Simulation summary

Al3BN4 (Pm) (at 2 GPa) was studied in PBE, where its lattice constant a equals 4.793 Å, its lattice constant b equals 2.997 Å, its lattice constant c equals 5.209 Å, its density equals 3.280 g/cm³, its mean distance to the nearest neighbour equals 1.736 Å and its shortest distance from Al to its first shell of neighbours equals 1.838 Å.